DFT results

PBE+D3(BJ) gives NbW3Se8 in Imm2, #44 ((010)-plane biaxial strain: +2%, cell clamped out of plane) (remark: doubtful) a density of states within about 0.4 eV of the Fermi level of 0.259 states/eV per atom. vdW-DF-cx gives BaSrZr2O6 in I-42m, #121 (remark: doubtful: it includes the strain energy of another functional's geometry) an energy of formation of -3.6 eV per atom.